First-principles data

## wurtzite aluminum nitride, Co_Al, charge +1, spin 5/2, about C3v symmetry, nucleus: Al with 4 N at 1.89 Å, 4.99 Å from the atom with the most spin
HSE06 hybrid DFT results
²⁷Al nuclear quadrupole coupling constant (NQCC): 0.83 MHz
asymmetry of the EFG tensor: 0.00
∫(ρ↑ − ρ↓) dV over the atom's Voronoi cell: 0.000 electrons

## CH3NC(CH3)O* → CH3C(O)NCH2* + H* on Co(0001)
RPBE//rev-vdW-DF2 results
forward barrier Ea,fwd, referenced to the adsorbed reactant: 0.86 eV

## Ti at the Σ3 symmetric tilt boundary with (112) boundary plane and [1-10] tilt axis in fcc Ir, one solute per 0.72 nm² of boundary area
RPBE results
remark: only its sign in r2SCAN was checked against measurements
solute-induced change in the work of separation per solute atom in the Rice-Wang model, lowest-energy site on either fracture surface (negative = embrittling): -0.35 eV

## reaction HI* → H* + I* on Ru(0001) precovered with 2.9 tmm per nm², 1.02 nm² cell, tmm: trimethylenemethane
rev-vdW-DF2 results
remark: this method missed its lab check on clean surfaces' barriers; any barrier to entering the layer is left out
transition-state energy relative to the gas-phase reactant: -0.03 eV

## rutile SnO2 [P42/mnm], Mn migration by the interstitial mechanism, path: the lowest for long-range travel along one line, charge +2
r2SCAN meta-GGA results
remark: the supercell may bias an open shell's anisotropy; not checked against measurements
rate of change of the diffusion barrier with equibiaxial tensile strain in the (001) plane: 2 meV/%
strain coefficient of the migration energy under uniaxial tension along [100]: 0 meV/%

## gas-phase dissociative electron attachment e⁻ + AsH(NEt2)2 → AsH(NEt2)⁻ + NEt2
B2GP-PLYP-D3(BJ)//ωB97X-D3(BJ) results
remark: not checked against measurements
reaction threshold energy from thermochemistry at 0 K: 1.36 eV

## hydroxylated α-Al2O3(1-102) with 4.1 μ1-OH and 4.1 μ-OH per nm², etch step HF(g) → F (on 1 Al) + H (on 1 O) (HF splitting its H-F bond, starting over Al and O), 1.22 nm² surface cell
HSE06-D3(BJ)//r2SCAN+rVV10 results
calculated thin-slab energy gap before the reaction step, taking surface states into account: 6.15 eV
E_HOMO − E_vac of the slab before reaction: -7.38 eV
lowest unoccupied orbital energy of the initial slab on the absolute vacuum scale: -1.23 eV
calculated energy gap Eg of the thin slab with its surface states after reaction, before product desorption: 6.07 eV

## one sulfur atom introduced into the amorphous Ti37Al27C36 structure, in one cell, at the highest saddle of the easiest endless path, with nearby atoms Al 2.24, Al 2.25, Al 2.35, Ti 3.14, Ti 3.14, Ti 3.28 Å away, without zero-point energy
PBEsol on rescaled r2SCAN geometries results
remark: not checked against measurements; a site's energy may be too low, if the glass itself settled; a cell of the glass isn't fully settled; the settled glass's own saddles weren't calculated, which makes the barrier unsure; a most stable site has a host atom moved to another place, and a lower one may have been missed; for H in metallic glasses such barriers are mostly above the measured ones; a learned potential made the glass
diffusion activation energy ED: 2.51 eV

## monoclinic hafnium dioxide [P21/c], O_i–Nb_Hf center, ground-state configuration in each charge state
HSE06 hybrid DFT results
remark: the supercell may bias an open shell's anisotropy; not checked against measurements
CTL (-1/-2) referenced to the valence band edge, cell volume changed hydrostatically by -1.5%: 4.310 eV
CTL (-1/-2) referenced to the valence band edge, cell volume changed hydrostatically by +1.5%: 4.188 eV
(-1/-2) charge transition level above the VBM at -2% biaxial strain in the (001) plane: 4.397 eV
(-1/-2) charge transition level above the VBM at +2% biaxial strain in the (001) plane: 4.140 eV
(-1/-2) charge transition level above the VBM at -1% strain under uniaxial stress along [100]: 4.288 eV
(-1/-2) charge transition level above the VBM at +1% strain under uniaxial stress along [100]: 4.191 eV

## amorphous phase of In-Ga-Zn-O with 5:1:6 cation stoichiometry, Zn atom (bonded to 5 O; 2.74 Å from the defect) at an O vacancy holding two H (charge +2; as one H on metal and a hydroxyl; the missing O was bonded to 1 In and 2 Zn; nearest metals Zn at 1.9 Å, Zn at 2.0 Å, In at 2.2 Å, Zn at 2.7 Å and Zn at 3.1 Å)
r2SCAN meta-GGA results
remark: not checked against measurements; a learned potential made the glass; without the cell's charged background, about 0.2 eV higher per unit of positive charge; with the core hole its sign may differ
initial-state Zn 1s core-level binding energy shift relative to the Zn average in the defect-free film: 0.00 eV
defect-induced initial-state shift in the Zn 1s binding energy of the same atom: -0.09 eV

## aqueous oxidation of the Si-H bond of Si(CH3)3-H (a cluster model of hydrogen-rich SiC or SiCO) by H2O2, oxidation by a one-step mechanism, 1 mol dm⁻³ etchant, 3 explicit water molecules added
ωB97M-V/SMD//B3LYP-D4 results
remark: this method missed its lab check
E_elec(RC) rel. to isolated reactants: -18.2 kJ/mol
ΔE_elec of the product complex vs. separated reactants: -472.1 kJ/mol

## oxidation of the Si–Si bond in the silicon cluster model SiH2(OH)-SiH3 by ClO⁻ in aqueous solution, oxidation by a one-step mechanism, 1 mol dm⁻³ etchant, 3 explicit water molecules added
ωB97M-V/SMD//B3LYP-D4 results
remark: this method missed its lab check
G(reactant complex) − G(separated reactants) at 25 °C: 19.9 kJ/mol
Gibbs energy of the transition state relative to the separated reactants (2 Si-O bonds form, Si-Si breaks and O-Cl breaks, 25 °C): 36.9 kJ/mol
product-complex free energy at 25 °C, referenced to the free reactants: -497.6 kJ/mol

## amorphous phase of In-Ga-Zn-O with 1:1:4 cation stoichiometry, O atom (bonded to 1 In and 3 Zn; 2.76 Å from the defect) at an O vacancy (charge 0; the missing O was bonded to 1 In and 3 Zn; nearest metals Zn at 1.5 Å, Zn at 1.6 Å, Zn at 1.6 Å, In at 2.4 Å and Zn at 3.6 Å)
HSE06 on r2SCAN geometries results
remark: such values missed their lab check; a learned potential made the glass
electric quadrupole coupling constant C_Q of the O-17 nucleus: 4.23 MHz

## a Ge dangling bond (backed by two Si and one Ge) near the interface of SiO2 on relaxed Si0.5Ge0.5(001), 1.4 Å into the Si0.5Ge0.5 from interface 1, total charge 0, reaction: Ge• + H2O → Ge-OH + H
r2SCAN meta-GGA results
remark: one path at one site in one model; the released atom ends up bonded, not free; more than one step, with one saddle converged; not checked against measurements
apparent activation energy relative to the separated neutral dangling bond and gas-phase H2O: 1.54 eV

## titanium mononitride (TiN) [Fm-3m], brittle cleavage along a (100) sheet of Mn solutes occupying Ti lattice sites, Mn at 2.79 atoms per nm² = 1 per 4 primitive cells of the plane, no net charge, fracture between atomic planes spaced 2.12 Å, Ti+N-terminated on both sides
RPBE on rescaled r2SCAN geometries results
remark: not checked against measurements
change in rigid work of separation per Mn atom relative to the pure crystal: -0.58 eV
maximum traction under rigid separation (estimated at the r2SCAN peak-traction opening): 24.3 GPa
relative shift of the maximum traction from the pure-crystal value, estimated at the opening of maximum traction in r2SCAN: -9.8 %

## B diffusion into the Rh(110) surface, 1.6 B atoms/nm², from the lowest-energy site within 2.15 Å below the surface to the lowest-energy site at a depth of 2.15–4.3 Å
r2SCAN+rVV10 + harmonic transition-state theory on rescaled rev-vdW-DF2 geometries and vibrations results
remark: not checked against measurements; a host atom moved far off its site
log₁₀ k (T = 200 °C, k in s⁻¹): -10.6
log₁₀ k (T = 300 °C, k in s⁻¹): -6.6
log₁₀ k (T = 400 °C, k in s⁻¹): -3.7

## V_O near the amorphous-Al2O3/SnO(001) interface, within a-Al2O3, 1.5 Å beyond interface 2, first shell of 3 Al
HSE06+D3(BJ) results
remark: one site in one model; one charge is only metastable; a lower structure may be missing; this method missed its lab check
thermodynamic charge transition level ε(+2/+1) referenced to the SnO valence band maximum: -0.30 eV
distance below the SnO CBM of the Fermi level at which charge states +2 and +1 have equal formation energy: 0.55 eV
Et − Ev (+2/+1), a-Al2O3: 3.06 eV
conduction band minimum of amorphous Al2O3 minus the (+2/+1) charge transition level: 2.37 eV
thermodynamic charge transition level ε(+2/0) referenced to the SnO valence band maximum: -0.37 eV
distance below the SnO CBM of the Fermi level at which charge states +2 and 0 have equal formation energy: 0.61 eV

## 4H-SiC [P63mc], Cl on C's site next to Sc on Si's site, 4H polytype, charge -1, spin 1/2, on the hexagonal site of C and the quasi-cubic site of Si, about C1 symmetry, nucleus: C with 4 Si at 1.88 to 1.89 Å, 4.38 Å from the atom with the most spin
PBEsol on HSE06 geometries results
A_iso(¹³C): 22.7 MHz
¹³C anisotropic hyperfine parameter b (A∥ = a + 2b): 1.23 MHz
∫(ρ↑ − ρ↓) dV over the atom's Voronoi cell: 0.014 electrons

## (101) face of α-cristobalite (SiO2) bearing 4.9 single silanols (≡Si–OH) per square nanometre, reaction O-WCl5* + H2O → O-WCl4(OH)* + HCl (co-reactant's ligand exchange; following O-H* + WCl6 → O-WCl5* + HCl; the grafted W is bonded to one O of the surface), 1.63 nm² supercell
HSE06-D3(BJ)//r2SCAN+rVV10 results
calculated E_LUMO − E_HOMO of the thin slab before the step (surface states counted): 3.15 eV
E_HOMO − E_vac of the slab before the reaction step: -8.95 eV
position of the initial slab's lowest empty electronic state relative to E_vac: -5.79 eV
calculated final-state band gap Eg of the thin slab (with surface states, without any gas-phase product): 3.43 eV
post-reaction HOMO level of the slab relative to E_vac (any gaseous by-product removed): -8.52 eV
position of the reacted slab's lowest empty electronic state relative to E_vac after release of any product gas: -5.09 eV

## amorphous In2O3 (a-In2O3), O atom (bonded to 4 In; 3.99 Å from the defect) (the lower in coupling of 2 such) at interstitial H (charge -1; as a hydroxyl; nearest metals In at 2.4 Å, In at 2.5 Å, In at 2.7 Å, In at 2.9 Å and In at 2.9 Å)
LAK on r2SCAN geometries results
remark: such values missed their lab check; a learned potential made the glass; it may ionize in a larger cell; metals trap two of the electrons, and in HSE06 such forms are almost never as stable as charge +1; includes a lasting rearrangement of the glass
electric quadrupole coupling constant C_Q of the O-17 nucleus: 2.13 MHz

## Ta,N-codoped polar orthorhombic Hf0.5Zr0.5O2 (Pca2₁) with Ta on 12.5% of cation sites and N on 6.25% of anion sites, unstressed, a single quasi-random Hf14Zr14Ta4O60N4 supercell, uniform P reversal in which polar and spacer layers trade places
r2SCAN meta-GGA results
remark: not checked against measurements; another path to the same state is lower
activation barrier for ferroelectric switching: 69.6 meV per formula unit

## zinc-blende Si0.5Ge0.5 [F-43m], Ag_Si, an ordered alloy, charge 0, spin 1/2, about Cs symmetry, nucleus: Ge with 3 Si at 2.38 to 2.40 Å and 1 Ag at 2.54 Å, with the most spin, mean of 2 alike
HSE06 hybrid DFT results
remark: not the lowest state that a search found; not HSE06's ground state; may be spin-contaminated; sensitive to the k-mesh; rough, as it's sensitive to the k-mesh; the isotropic part lacks core polarization
⁷³Ge hyperfine principal value A1 (ordered by increasing magnitude): -31.2 MHz
⁷³Ge principal hyperfine coupling constant of intermediate magnitude: -32.1 MHz
germanium-73 hyperfine interaction along the principal axis of strongest coupling: -72.9 MHz

## dissociation of adsorbed WBr5 into adsorbed WBr4 and Br on Cl-covered, Si-terminated tetragonal WSi2(112) (6.4 Cl nm⁻²), surface cell area 1.24 nm²
RPBE//rev-vdW-DF2 results
remark: the layer has a lower arrangement that the search missed; the surface itself rearranges; the layer rearranges into a higher form than its reference, and a lower one may exist; may include a further rebuilding of the surface; it binds differently on the clean surface
transition-state destabilisation relative to the clean surface, both energies referenced to the gas (positive = less stable): 2.75 eV

## a-SiO2-coated a-InGaZnO4 (model structure 2), Zn atom (bonded to 3 O at 1.89 to 1.97 Å and 1 F at 2.14 Å; bonded to the added F; 4.2 Å into the amorphous InGaZnO4 from the interface) at an O vacancy with added F (charge +1; 3.5 Å into the amorphous InGaZnO4 from the interface) in a stack
PBEsol ΔSCF on HSE06 geometries results
remark: atoms' shifts narrowly missed their lab check; one small model of the interface
Zn 2p binding energy shift relative to the average inside the defect-free amorphous InGaZnO4: 0.83 eV
Zn 2p initial-state shift with respect to the average binding energy in the interior of the amorphous InGaZnO4 without the defect: 0.70 eV
ΔBE(Zn 2p), final-state component, w.r.t. avg. BE inside defect-free a-InGaZnO4: 0.13 eV